{"compound": "InGaAl2P3As", "space_group": "No. 6", "method": "PET-OMat-S+D3(BJ) (machine-learned potential)", "energy of mixing from Ga2Al2P3As and In2Al2P3As in the Pm structure [meV/atom]": 1.421}